First-principles data

According to r²SCAN, caesium permanganate (CsMnO4) (Pnma) has an energy separation between the two highest valence bands of 0.00 eV.